Computed values

Task: estimate the LC-ωPBE-D3(BJ)/SMD//B3LYP-D4 result for the aqueous cleavage of the Si-N bond of Si(NH2)2(OH)-NHSiH3 (a cluster model of silicon nitride) by acid hydrolysis with H3O⁺ (3 further explicit waters, etchant at 1 mol/L, associative path) (remark: this method missed its lab check).
Answer: ΔG(separated reactants → adduct IM3) at 25 °C -29.3 kJ mol⁻¹, relative Gibbs energy of TS4 (2 H transfers, 25 °C, separated reactants taken as zero) -15.9 kJ mol⁻¹, Gibbs free energy change from the separated reactants to the fourth intermediate (an adduct) at 25 °C -77.1 kJ mol⁻¹, ΔG(TS5, Si-N breaking) at 25 °C relative to separated reactants -50.4 kJ mol⁻¹ and relative Gibbs energy of the post-reaction complex (25 °C, separated reactants as zero) -103.3 kJ mol⁻¹